According to r2SCAN, Sc8C3OS3 (R-3m) (remark: metallic, and in good metals electrons carry most of the heat) has a bulk-to-shear modulus ratio of 1.35, a speed of longitudinal sound waves of 8.30 km/s, a transverse acoustic velocity of 5.06 km/s, a Debye sound velocity vD of 5.59 km/s, a Debye characteristic temperature of 668 K and a minimum lattice thermal conductivity of 1.6 W/mK.
According to r2SCAN, Ti4Fe2In5 (P2/m) (remark: metallic, and in good metals electrons carry most of the heat) has a bulk-to-shear modulus ratio of 1.58, a speed of longitudinal sound waves of 4.86 km/s, a transverse acoustic velocity of 2.85 km/s, a Debye sound velocity vD of 3.15 km/s, a Debye characteristic temperature of 357 K and a minimum lattice thermal conductivity of 0.85 W/mK.
According to r2SCAN, Ca2PbSi3O9 (No. 2) has a bulk-to-shear modulus ratio of 1.76, a speed of longitudinal sound waves of 5.36 km/s, a transverse acoustic velocity of 3.05 km/s, a Debye sound velocity vD of 3.39 km/s, a Debye characteristic temperature of 428 K and a minimum lattice thermal conductivity of 1.1 W/mK.
According to r2SCAN, La3Zn (No. 123) (remark: metallic, and in good metals electrons carry most of the heat) has a bulk-to-shear modulus ratio of 1.51, a speed of longitudinal sound waves of 3.21 km/s, a transverse acoustic velocity of 1.90 km/s, a Debye sound velocity vD of 2.11 km/s, a Debye characteristic temperature of 197 K and a minimum lattice thermal conductivity of 0.38 W/mK.
At the r2SCAN level, La2Zn3Al5 (No. 72) (remark: metallic, and in good metals electrons carry most of the heat) shows a bulk-to-shear modulus ratio of 1.55, a speed of longitudinal sound waves of 5.38 km/s, a transverse acoustic velocity of 3.17 km/s, a Debye sound velocity vD of 3.51 km/s, a Debye characteristic temperature of 385 K and a minimum lattice thermal conductivity of 0.88 W/mK.
At the r2SCAN level, Sc2CoPtC (No. 123) (remark: metallic, and in good metals electrons carry most of the heat) shows a bulk-to-shear modulus ratio of 2.00, a speed of longitudinal sound waves of 5.56 km/s, a transverse acoustic velocity of 3.05 km/s, a Debye sound velocity vD of 3.40 km/s, a Debye characteristic temperature of 412 K and a minimum lattice thermal conductivity of 1.1 W/mK.
According to r2SCAN, Nb6VRh (No. 139) (remark: metallic, and in good metals electrons carry most of the heat) has a bulk-to-shear modulus ratio of 3.02, a speed of longitudinal sound waves of 5.49 km/s, a transverse acoustic velocity of 2.63 km/s, a Debye sound velocity vD of 2.96 km/s, a Debye characteristic temperature of 343 K and a minimum lattice thermal conductivity of 0.91 W/mK.
According to r2SCAN, KMoO2(PO4) (No. 70) has a bulk-to-shear modulus ratio of 2.09, a speed of longitudinal sound waves of 4.67 km/s, a transverse acoustic velocity of 2.52 km/s, a Debye sound velocity vD of 2.82 km/s, a Debye characteristic temperature of 341 K and a minimum lattice thermal conductivity of 0.89 W/mK.
At the r2SCAN level, NdCoC2 (No. 9) (remark: metallic, and in good metals electrons carry most of the heat) shows a bulk-to-shear modulus ratio of 1.91, a speed of longitudinal sound waves of 6.28 km/s, a transverse acoustic velocity of 3.49 km/s, a Debye sound velocity vD of 3.88 km/s, a Debye characteristic temperature of 493 K and a minimum lattice thermal conductivity of 1.3 W/mK.
At the r2SCAN+rVV10 level, C30H24N4 (No. 2) shows a bulk-to-shear modulus ratio of 2.26, a speed of longitudinal sound waves of 3.54 km/s, a transverse acoustic velocity of 1.87 km/s, a Debye sound velocity vD of 2.09 km/s, a Debye characteristic temperature of 296 K and a minimum lattice thermal conductivity of 0.92 W/mK.
At the r2SCAN+rVV10 level, C11H12N2O (P21) shows a bulk-to-shear modulus ratio of 2.50, a speed of longitudinal sound waves of 3.79 km/s, a transverse acoustic velocity of 1.93 km/s, a Debye sound velocity vD of 2.17 km/s, a Debye characteristic temperature of 313 K and a minimum lattice thermal conductivity of 1.0 W/mK.
At the r2SCAN level, AgBC4N4 (P-43m) shows a bulk-to-shear modulus ratio of 11.8, a speed of longitudinal sound waves of 4.56 km/s, a transverse acoustic velocity of 1.26 km/s, a Debye sound velocity vD of 1.43 km/s, a Debye characteristic temperature of 160 K and a minimum lattice thermal conductivity of 0.55 W/mK.
According to r2SCAN+rVV10, BaSrCu2 (No. 187) (remark: metallic, and in good metals electrons carry most of the heat) has a bulk-to-shear modulus ratio of 2.37, a speed of longitudinal sound waves of 2.78 km/s, a transverse acoustic velocity of 1.45 km/s, a Debye sound velocity vD of 1.62 km/s, a Debye characteristic temperature of 151 K and a minimum lattice thermal conductivity of 0.31 W/mK.
According to r2SCAN+rVV10, GeP2 (No. 55) has a bulk-to-shear modulus ratio of 1.34, a speed of longitudinal sound waves of 3.97 km/s, a transverse acoustic velocity of 2.42 km/s, a Debye sound velocity vD of 2.68 km/s, a Debye characteristic temperature of 288 K and a minimum lattice thermal conductivity of 0.64 W/mK.
At the r2SCAN level, W2IrB2 (No. 127) (remark: metallic, and in good metals electrons carry most of the heat) shows a bulk-to-shear modulus ratio of 1.69, a speed of longitudinal sound waves of 6.13 km/s, a transverse acoustic velocity of 3.52 km/s, a Debye sound velocity vD of 3.91 km/s, a Debye characteristic temperature of 519 K and a minimum lattice thermal conductivity of 1.5 W/mK.
According to r2SCAN, Sn (Pm-3m) (remark: metallic, and in good metals electrons carry most of the heat) has a bulk-to-shear modulus ratio of 3.30, a speed of longitudinal sound waves of 3.29 km/s, a transverse acoustic velocity of 1.53 km/s, a Debye sound velocity vD of 1.72 km/s, a Debye characteristic temperature of 168 K and a minimum lattice thermal conductivity of 0.38 W/mK. In experiments on Sn (I41/amd), the longitudinal speed of sound is 3.32 km/s (298 K) and the transverse speed of sound is 1594 m/s (293 K). In experiments on Sn (white, I41/amd), the Debye temperature is 195 K (calorimetric, low-temperature limit).
According to r2SCAN, Mg8IrCu2 (No. 12) (remark: metallic, and in good metals electrons carry most of the heat) has a bulk-to-shear modulus ratio of 1.98, a speed of longitudinal sound waves of 4.71 km/s, a transverse acoustic velocity of 2.59 km/s, a Debye sound velocity vD of 2.88 km/s, a Debye characteristic temperature of 327 K and a minimum lattice thermal conductivity of 0.80 W/mK.
At the r2SCAN+U level, Cr4OF11 (No. 3) shows a bulk-to-shear modulus ratio of 1.00, a speed of longitudinal sound waves of 5.49 km/s, a transverse acoustic velocity of 3.60 km/s, a Debye sound velocity vD of 3.94 km/s, a Debye characteristic temperature of 521 K and a minimum lattice thermal conductivity of 1.4 W/mK.
At the r2SCAN level, Sc2Pd2GaAl3 (No. 8) (remark: metallic, and in good metals electrons carry most of the heat) shows a bulk-to-shear modulus ratio of 1.97, a speed of longitudinal sound waves of 5.90 km/s, a transverse acoustic velocity of 3.25 km/s, a Debye sound velocity vD of 3.62 km/s, a Debye characteristic temperature of 418 K and a minimum lattice thermal conductivity of 1.0 W/mK.
At the r2SCAN level, Y7Ni2Te2 (Imm2) (remark: metallic, and in good metals electrons carry most of the heat) shows a bulk-to-shear modulus ratio of 2.02, a speed of longitudinal sound waves of 4.27 km/s, a transverse acoustic velocity of 2.33 km/s, a Debye sound velocity vD of 2.60 km/s, a Debye characteristic temperature of 259 K and a minimum lattice thermal conductivity of 0.56 W/mK.
At the r2SCAN level, Zr3Mn2Pd (P4/mmm) (remark: metallic, and in good metals electrons carry most of the heat) shows a bulk-to-shear modulus ratio of 2.61, a speed of longitudinal sound waves of 4.48 km/s, a transverse acoustic velocity of 2.26 km/s, a Debye sound velocity vD of 2.53 km/s, a Debye characteristic temperature of 283 K and a minimum lattice thermal conductivity of 0.71 W/mK.
According to r2SCAN, Sr2Pd3CuSi2 (P3m1) (remark: metallic, and in good metals electrons carry most of the heat) has a bulk-to-shear modulus ratio of 2.60, a speed of longitudinal sound waves of 4.28 km/s, a transverse acoustic velocity of 2.16 km/s, a Debye sound velocity vD of 2.42 km/s, a Debye characteristic temperature of 262 K and a minimum lattice thermal conductivity of 0.63 W/mK.
At the r2SCAN level, SrCa3Ag4 (No. 123) (remark: metallic, and in good metals electrons carry most of the heat) shows a bulk-to-shear modulus ratio of 2.42, a speed of longitudinal sound waves of 3.38 km/s, a transverse acoustic velocity of 1.75 km/s, a Debye sound velocity vD of 1.96 km/s, a Debye characteristic temperature of 196 K and a minimum lattice thermal conductivity of 0.43 W/mK.
At the r2SCAN+rVV10 level, Rb2AgBr3 (No. 62) shows a bulk-to-shear modulus ratio of 2.29, a speed of longitudinal sound waves of 2.60 km/s, a transverse acoustic velocity of 1.36 km/s, a Debye sound velocity vD of 1.53 km/s, a Debye characteristic temperature of 141 K and a minimum lattice thermal conductivity of 0.28 W/mK.
At the r2SCAN level, LaMgAl11O19 (P63mc) shows a bulk-to-shear modulus ratio of 1.73, a speed of longitudinal sound waves of 9.29 km/s, a transverse acoustic velocity of 5.31 km/s, a Debye sound velocity vD of 5.90 km/s, a Debye characteristic temperature of 834 K and a minimum lattice thermal conductivity of 2.5 W/mK.
At the r2SCAN level, CaZr(SO4)3 (R3c) shows a bulk-to-shear modulus ratio of 3.83, a speed of longitudinal sound waves of 6.19 km/s, a transverse acoustic velocity of 2.72 km/s, a Debye sound velocity vD of 3.07 km/s, a Debye characteristic temperature of 361 K and a minimum lattice thermal conductivity of 1.0 W/mK.
At the r2SCAN+U level, AgNiFeF6 (No. 163) shows a bulk-to-shear modulus ratio of 3.17, a speed of longitudinal sound waves of 4.18 km/s, a transverse acoustic velocity of 1.97 km/s, a Debye sound velocity vD of 2.22 km/s, a Debye characteristic temperature of 276 K and a minimum lattice thermal conductivity of 0.79 W/mK.
At the r2SCAN level, Sc4NiZnGa2 (No. 166) (remark: metallic, and in good metals electrons carry most of the heat) shows a bulk-to-shear modulus ratio of 1.85, a speed of longitudinal sound waves of 5.56 km/s, a transverse acoustic velocity of 3.11 km/s, a Debye sound velocity vD of 3.46 km/s, a Debye characteristic temperature of 395 K and a minimum lattice thermal conductivity of 0.96 W/mK.
At the r2SCAN level, Ba2BiAlO6 (No. 225) shows a bulk-to-shear modulus ratio of 1.56, a speed of longitudinal sound waves of 6.01 km/s, a transverse acoustic velocity of 3.53 km/s, a Debye sound velocity vD of 3.91 km/s, a Debye characteristic temperature of 490 K and a minimum lattice thermal conductivity of 1.3 W/mK.
According to r2SCAN, Y2CuSi3 (No. 44) (remark: metallic, and in good metals electrons carry most of the heat) has a bulk-to-shear modulus ratio of 1.51, a speed of longitudinal sound waves of 6.44 km/s, a transverse acoustic velocity of 3.82 km/s, a Debye sound velocity vD of 4.23 km/s, a Debye characteristic temperature of 475 K and a minimum lattice thermal conductivity of 1.1 W/mK.
According to r2SCAN, YMn2PN (Cmcm) (remark: metallic, and in good metals electrons carry most of the heat) has a bulk-to-shear modulus ratio of 1.32, a speed of longitudinal sound waves of 6.23 km/s, a transverse acoustic velocity of 3.83 km/s, a Debye sound velocity vD of 4.22 km/s, a Debye characteristic temperature of 523 K and a minimum lattice thermal conductivity of 1.3 W/mK.
At the r2SCAN level, SrRu2Al9 (No. 191) (remark: metallic, and in good metals electrons carry most of the heat) shows a bulk-to-shear modulus ratio of 1.97, a speed of longitudinal sound waves of 5.95 km/s, a transverse acoustic velocity of 3.28 km/s, a Debye sound velocity vD of 3.65 km/s, a Debye characteristic temperature of 408 K and a minimum lattice thermal conductivity of 0.98 W/mK.